compound	symmetry	system	functional	remark	result
PtPdS4	P2/m	-	rev-vdW-DF2	-	length of lattice vector a 4.710 Å; unit-cell parameter b 3.591 Å; c-axis lattice parameter 6.233 Å; mass density 6.770 g cm⁻³; average nearest-neighbour interatomic distance 2.401 Å; conventional unit cell angle β 90.09 degrees
rhombohedral YSc2InN4	R3m	neutral vacant Y site, 32-atom cell	r²SCAN+rVV10	doubtful	net μ_spin per cell 0.462 μB; largest local magnetic moment (spin contribution) 0.201 μB
triclinic CrWMo2O12	P1	-	PET-OMat-S (machine-learned potential)	doubtful: the cell and its end members may not have kept one structure	ΔE_mix vs. P21 WMoO6 and P21 CrMoO6 30.52 meV/atom
trigonal Pd2AgSn2	P3m1	neutral Pd antisite on the Ag site, 30-atom cell	DFT (PBEsol)	-	electronic density of states near the Fermi level (within about 0.4 eV) 0.342 states/eV per atom
orthorhombic Ag2S	Cmcm	neutral S antisite on the Ag site (3-fold site), under -1% of biaxial strain in the (001) plane, 24-atom cell, S-rich	MACE-MPA-0 (machine-learned potential)	doubtful: it relaxed to a cell whose proportions differ from the given one's by over 8%	ΔEf 1.19 eV
TiTaGe2Si2	F222	(110) surface, 4.2 Å film	vdW-DF	-	electronic density of states near the Fermi level (within about 0.2 eV) 0.361 states/eV per atom
beta-Si3N4	P63/m	In atom occupying a Si lattice site, 1 in 12	DFT (PBEsol)	doubtful: it includes the strain energy of another functional's geometry	substitution energy 5.92 eV
tetragonal Pt2ZnAg	P4/mmm	-	DFT (PBEsol)	-	electronic density of states near the Fermi level (within about 0.4 eV) 0.475 states/eV per atom
rhombohedral PbSnSTe(11-20) surface	R3m	6.6 Å film	DFT (PBE)	-	surface energy 0.33 J m⁻²
fluorite-type NiSi2(111) surface	-	6.2 Å film	DFT (PBEsol)	-	average nearest-neighbour interatomic distance 2.311 Å; film thickness (nucleus to nucleus) 4.414 Å; minimum interatomic distance 2.309 Å
orthorhombic GeSnSi2O8	Pmmm	-	HSE06@PBE	-	calculated energy band gap 3.66 eV
monoclinic Hg4Zn6Te5SSe4	Pm	-	DFT (PBE)	-	mass density 6.259 g cm⁻³; average nearest-neighbour interatomic distance 2.575 Å; length of lattice vector a 7.480 Å; unit-cell parameter b 4.330 Å; c-axis lattice parameter 18.04 Å; conventional unit cell angle β 98.01 degrees